Simulation summary

Formula  Space group  System  Method  Remark  Computed band-gap energy [eV]
Na2O  Fd-3m  biaxial ε_∥ = +1%, (111) plane  r2SCAN0  -  3.13
DyLuNi2Ga4  Amm2  -  HSE12  not the ground state  0.00